First-principles data

Calculations on Pt2Si (I4/mmm) (at 7.5 GPa) with DFT-r2SCAN yield a ΔV/V_0 of -3.019 %.

Calculations on rhombohedral perovskite LaAlO₃ (at 4.5 GPa) with DFT-PBEsol yield a ΔV/V_0 of -2.163 %.

Calculations on AlN (at 2 GPa) with DFT-PBEsol yield a ΔV/V_0 of -0.970 %.

With DFT-r2SCAN, we obtain for PtS (P42/mmc) (at 8 GPa) a ΔV/V_0 of -5.135 %.

Calculations on L1₁-ordered PtCu (at 1.5 GPa) with DFT-r2SCAN yield a ΔV/V_0 of -0.682 %.

Calculations on AlBAs2 (R3m) (at 5 GPa) with DFT-PBEsol yield a ΔV/V_0 of -4.906 %.

Calculations on CdZnS₂ (P4̄m2) (at 1 GPa) with DFT-PBEsol yield a ΔV/V_0 of -1.389 %.

Calculations on wurtzite ZnS (P63mc) (at 2.5 GPa) with DFT-PBEsol yield a ΔV/V_0 of -2.935 %.